{"compound": "Ge2Ti(11-20) slab", "space_group": "P6_222", "system": "film 10.6 angstroms in thickness", "method": "HSE06", "electronic DOS in a window of about ±0.2 eV centered on the Fermi energy [states/eV per atom]": 0.381}
{"compound": "Ir2TaZr(110) slab", "space_group": "P4/mmm", "system": "film 4.2 angstroms in thickness", "method": "HSE06", "electronic DOS in a window of about ±0.2 eV centered on the Fermi energy [states/eV per atom]": 0.639}
{"compound": "Nb2TaW8(001) slab", "space_group": "C2/m", "system": "film 13.7 angstroms in thickness", "method": "vdW-DF-cx", "electronic DOS in a window of about ±0.2 eV centered on the Fermi energy [states/eV per atom]": 0.740}
{"compound": "B2 AsNp(110) slab", "system": "film 9.7 angstroms in thickness", "method": "MS-PBEl", "electronic DOS in a window of about ±0.2 eV centered on the Fermi energy [states/eV per atom]": 2.671, "degree of spin polarisation around E_F [%]": 93.76, "maximum site-projected spin moment [Bohr magnetons]": 3.984}
{"compound": "Sc2SbTe", "space_group": "R3m", "method": "rev-vdW-DF2", "electronic DOS in a window of about ±0.2 eV centered on the Fermi energy [states/eV per atom]": 0.711, "mean Fermi speed [10⁵ m/s]": 2.752}
{"compound": "Pt3S2Se2Te2(001) slab", "space_group": "C2/m", "system": "film 17.4 angstroms in thickness", "method": "PBEsol", "electronic DOS in a window of about ±0.2 eV centered on the Fermi energy [states/eV per atom]": 0.355}
{"compound": "Pd4Cu5", "space_group": "I4/mmm", "system": "(110) surface, 22.6 Å film", "method": "HSE06", "electronic DOS in a window of about ±0.2 eV centered on the Fermi energy [states/eV per atom]": 0.257}
{"compound": "InMg2Y3(110) slab", "space_group": "P4/mmm", "system": "film 5.3 angstroms in thickness", "method": "r2SCAN", "electronic DOS in a window of about ±0.2 eV centered on the Fermi energy [states/eV per atom]": 1.406}